Q: What does RPBE//rev-vdW-DF2 give for the reaction CN* → C* + N* on Rh(111) precovered with 5.0 CH3C per nm² (simulation cell of 1.01 nm² in the surface plane) (remark: not checked against measurements)?
A: The reaction energy (each species adsorbed separately) is 0.28 eV.

Q: What does rev-vdW-DF2//r²SCAN+rVV10 give for the reaction N-H* + HfCpCl3 → N-HfCl3* + CpH (HfCpCl3 = trichloro(cyclopentadienyl)hafnium) on AlN(0001), with NH2 on three in four of the top Al atoms and NH3 on the rest (1.00 nm² cell) (remark: not checked against measurements; the polar slab has an unscreened field)?
A: The reaction energy (from the separated reactants to the adsorbed products) is -0.85 eV, the reaction energy (from the separated reactants to the separated products) is -0.54 eV and the desorption energy of the gaseous product is 0.31 eV.

Q: What does HSE06-D3(BJ)//r²SCAN+rVV10 give for the reaction O-H* + Ru(EtCp)2 → O-Ru(EtCp)* + EtCpH (Ru(EtCp)2 = bis(ethylcyclopentadienyl)ruthenium) at a full inhibitor layer of 3-hexyne (bound by hexyne + H* → C6H11*; 2.7 per nm²), less one molecule per cell, on amorphous TiO2 with 4.1 OH per nm² (1.46 nm² cell) (remark: not checked against measurements; one patch of a glass that a learned potential made; the separated products may be too high)?
A: The reaction energy (from the separated reactants to the separated products) is 1.42 eV.

Task: estimate the r²SCAN+rVV10 result for the reaction Si-C + H2O → Si-OH + H-C of one molecule with one Si-C bond in amorphous SiBCN with 8 at.% H (Si28B24N54C8H10 model) (1.93 Å bond selected for a low-energy activated complex, first shell of 3 N and 1 C for the attacked Si, 2 B and 2 Si for the leaving C, Si–C–neighbor angles 95°, 112°, 129°) (remark: this method missed its lab check on reaction energies; the glass is a bond-switching model; this glass's gap and easiest reactions may be those of defects).
Answer: reaction energy (from the free gas and the empty glass, negative if favourable) -1.32 eV

Task: estimate the RPBE//r²SCAN+rVV10 result for the etch step *Ga + *OH + HCl(g) → *Ga-Cl + H2O(g) (HCl turning OH into H2O) on hydroxylated β-Ga2O3(010), with 5.8 terminal OH and 5.8 bridging OH per nm² (periodic slab with a lateral area of 1.37 nm²) (remark: not checked against measurements).
Answer: reaction energy (from the separated reactants to the separated products) -0.49 eV, reaction energy (from the separated reactants to the separated products, at the best site found) -0.54 eV, reaction energy (from the separated reactants to the adsorbed products, before desorption) -0.62 eV and desorption energy of the gaseous product 0.13 eV

Task: estimate the rev-vdW-DF2//r²SCAN+rVV10 result for the reaction [C2H3O2]* + Ru(tmm)(CO)3 → [C2H3O2]Ru(tmm)(CO)2* + CO (Ru(tmm)(CO)3 = tricarbonyl(trimethylenemethane)ruthenium) at a full inhibitor layer of acetic acid (bound by AcOH + OH* → C2H3O2* + H2O; 3.4 per nm²), less one molecule per cell, on amorphous SiO2 film surface with an areal OH density of 4.1/nm² (lateral cell area: 1.45 nm²) (remark: not checked against measurements; one patch of a glass that a learned potential made; the slab has a lower form).
Answer: reaction energy (from the separated reactants to the adsorbed products) 0.86 eV and reaction energy (from the separated reactants to the separated products) 1.02 eV

Q: What does HSE06-D3(BJ)//r²SCAN+rVV10 give for the etch step (*Ge)(*Si)SiCl2 + HCl(g) → (*Si)SiCl3 + *GeH (HCl breaking the Si-Ge back bond; once the site has reacted with 1 Cl2) on Cl-terminated Si0.5Ge0.5(100)-(2×1) surface with one Cl per dimer atom (lateral cell area of 1.22 nm²) (remark: not checked against measurements; includes the strain of a crowded layer; one random arrangement of the alloy; other bonds change too)?
A: The reaction energy (from the separated reactants to the product) is 0.47 eV.

Task: estimate the PBE0-D3(BJ) on r²SCAN+rVV10 geometries result for the reaction Al-O + HF → Al-F + H-O of one molecule with one Al-O bond in a-Al2O3 (for one representative 1.74 Å Al–O bond, attacked Al coordinated by 4 O, leaving O by 3 Al, at 114° and 116° to the breaking bond) (remark: the same calculation in r2SCAN+rVV10 missed its lab check on reaction energies; a learned potential made the glass; other bonds change too; the search is unsure in glasses with a metal; the molecule splits at another bond first; the attacked bond doesn't fully break).
Answer: reaction energy (from the free gas and the empty glass, negative if favourable) 0.46 eV